First-principles data

Calculations on La3In4 (Cmcm) with r2SCAN meta-GGA yield a 5d orbital population per La atom (occupied states) of 2.0, an occupied La 5d band center relative to the Fermi level of -1.39 eV, a 4f orbital population per La atom (occupied states) of 0.1, an occupied La 4f band center relative to the Fermi level of -0.92 eV, a 5s orbital population per In atom (occupied states) of 1.1 and an occupied In 5s band center relative to the Fermi level of -5.50 eV.
Calculations on Mg10FeO11 (No. 2) with r²SCAN+U yield an electric field gradient (EFG) V_zz at iron nuclei of 17.7 ×10²¹ V/m² and an electric field gradient asymmetry η at the iron nucleus of 0.03.